Computed values

Task: estimate the HISS result for a complex of substitutional In and substitutional Pt in diamond cubic silicon (overall spin moment 0 μB when the defect charge is +1, 1 μB when it is 0) (remark: such values missed their lab check).
Answer: PL FWHM (0 K, electron capture, initial charge +1) 0.11 eV and emission FWHM at 0 K for hole capture in charge state 0 0.10 eV

Q: What does HISS give for Tc incorporated on the Zr sublattice in monoclinic zirconia (P21/c, #14) (overall spin moment 3 μB when the defect charge is 0, 2 μB when it is -1) (remark: the host also self-traps holes; such values missed their lab check)?
A: The emission FWHM at 0 K for hole capture in charge state -1 is 0.58 eV.